Computed values

PdPt2Ni4 in C2/m was studied in DFT (r2SCAN), where its theoretical bandgap equals 0.0 eV.

Within hybrid DFT (HSE06), Sc5RuPd4 in P4/mmm is found to have a theoretical bandgap of 0.0 eV.

Within hybrid DFT (HSE06), CaIn2Te4 in I422 (-4.5% biaxial strain in the (001) plane) is found to have a theoretical bandgap of 1.2 eV.

Within HSE06@PBE, InAl2As3 in Imm2 (+2% uniaxial strain along [001], other dimensions held) is found to have a theoretical bandgap of 1.6 eV.